Simulation summary

Q: What does DFT-HSE06 give for an O atom (bonded to 1 H at 0.96 Å and 1 Si at 1.61 Å with an angle of 123°; 5.7 Å into the amorphous SiO2 from the interface) in a stack of SiO2 on Si(110) (remark: one small model of the interface)?
A: The intrinsic-atomic-orbital (IAO) charge of O (ground state) is -0.86 e.

Q: What does DFT-HSE06 give for an O atom (bonded to 2 Si at 1.64 to 1.68 Å with an angle of 126°; 2.7 Å from the defect's centre; 1.8 Å into the amorphous SiO2 from the SiO2/HfO2 interface nearest the channel's lower face) at an O vacancy (charge 0; 1.3 Å into the amorphous SiO2 from the Si/SiO2 interface at the channel's lower face) in a stack of HfO<sub>2</sub>/SiO<sub>2</sub> (IL)/Si(001) (remark: one small model of the interface)?
A: The intrinsic-atomic-orbital (IAO) charge of O (ground state) is -0.89 e.

Task: estimate the DFT-HSE06 result for an O atom (bonded to 2 Ga at 1.86 to 1.87 Å and 1 Zn at 2.00 Å; 3.6 Å into the amorphous InGa3Zn2O8 from the interface) in a stack of amorphous HfO2 on amorphous InGa3Zn2O8 (remark: one small model of the interface).
Answer: intrinsic-atomic-orbital (IAO) charge of O (ground state) -0.90 e

Task: estimate the DFT-HSE06 result for an O atom (bonded to 3 Al at 1.77 to 1.78 Å; 3.8 Å into the amorphous Al2O3 from the interface) in a stack of orthorhombic HfO2(100) on amorphous Al2O3 (remark: one small model of the interface).
Answer: intrinsic-atomic-orbital (IAO) charge of O (ground state) -0.90 e

Task: estimate the DFT-HSE06 result for an O atom (bonded to 2 Si at 1.63 to 1.67 Å with an angle of 117°; 3.1 Å from the defect's centre; 0.4 Å into the amorphous SiO2 from the interface) at a Ge dangling bond (backed by two Si and one Ge) (charge +1; 1.7 Å into the Si0.5Ge0.5 from the interface) in a stack of SiO2 on relaxed Si0.5Ge0.5(001) (remark: one small model of the interface; the alloy is an ordered stand-in).
Answer: intrinsic-atomic-orbital (IAO) charge of O (ground state) -0.89 e

Q: What does DFT-HSE06 give for an O atom (bonded to 3 Hf at 2.06 to 2.11 Å; 5.3 Å into the amorphous HfO2 from the interface) in a stack of amorphous SiO<sub>2</sub> with an amorphous HfO<sub>2</sub> overlayer (model #2) (remark: one small model of the interface)?
A: The intrinsic-atomic-orbital (IAO) charge of O (ground state) is -0.80 e.

Task: estimate the DFT-HSE06 result for an O atom (bonded to 1 Al at 1.82 Å, 1 Ga at 1.91 Å and 1 In at 2.25 Å; 0.8 Å into the amorphous Al2O3 from the interface) in a stack of cation-terminated In<sub>0.5</sub>Ga<sub>0.5</sub>As(001) capped with Al<sub>2</sub>O<sub>3</sub> (remark: one small model of the interface; the alloy is an ordered stand-in).
Answer: intrinsic-atomic-orbital (IAO) charge of O (ground state) -0.81 e

Q: What does DFT-HSE06 give for an O atom (bonded to 1 H at 0.99 Å, 1 Ga at 1.89 Å, 1 In at 2.15 Å and 1 Zn at 2.27 Å; bonded to the added H; 1.4 Å into the amorphous InGaZnO4 from the interface) at an O vacancy with added 2 H (charge +2; 1.0 Å into the amorphous SiO2 from the interface) in a stack of a-SiO<sub>2</sub>-coated a-InGaZnO<sub>4</sub> (remark: one small model of the interface; includes a wider rearrangement of the stack)?
A: The intrinsic-atomic-orbital (IAO) charge of O (ground state) is -0.81 e.

Task: estimate the DFT-HSE06 result for an O atom (bonded to 2 Si at 1.67 to 1.70 Å, 1 Zr at 2.48 Å and 1 Hf at 2.53 Å; 0.3 Å into the amorphous SiO2 from the interface) in a stack of orthorhombic Hf0.5Zr0.5O2(100) on amorphous SiO2 (remark: one small model of the interface; the alloy is an ordered stand-in).
Answer: intrinsic-atomic-orbital (IAO) charge of O (ground state) -0.88 e

Task: estimate the DFT-HSE06 result for an O atom (bonded to 2 Al at 1.77 to 1.93 Å and 1 Zr at 2.15 Å; 2.4 Å from the defect's centre; 1.0 Å into the amorphous Al2O3 from the interface) at interstitial H (charge -1; 2.3 Å into the amorphous Al2O3 from the interface) in a stack of (100)-oriented orthorhombic Hf<sub>0.5</sub>Zr<sub>0.5</sub>O<sub>2</sub> on amorphous Al<sub>2</sub>O<sub>3</sub> (remark: one small model of the interface; the alloy is an ordered stand-in; includes a wider rearrangement of the stack; atoms move off their sites).
Answer: intrinsic-atomic-orbital (IAO) charge of O (ground state) -0.86 e

Task: estimate the DFT-HSE06 result for an O atom (bonded to 1 Si at 1.60 Å and 1 Al at 1.72 Å with an angle of 161°; 2.2 Å into the amorphous SiO2 from the SiO2/Al2O3 interface nearest the channel's upper face) in a stack of Al2O3/SiO2 on Si(001) (remark: one small model of the interface).
Answer: intrinsic-atomic-orbital (IAO) charge of O (ground state) -0.94 e

Q: What does DFT-HSE06 give for an O atom (bonded to 2 Si at 1.62 Å with an angle of 147°; 1.6 Å from the defect's centre; 1.9 Å into the amorphous SiO2 from the interface) at a Si dangling bond (backed by two O and one Si) (charge 0; spin moment 1 μB; 1.4 Å into the amorphous SiO2 from the interface) in a stack of SiO<sub>2</sub> on Si<sub>0.75</sub>Ge<sub>0.25</sub>(110) biaxially strained to the Si lattice constant (remark: one small model of the interface)?
A: The intrinsic-atomic-orbital (IAO) charge of O (ground state) is -0.90 e.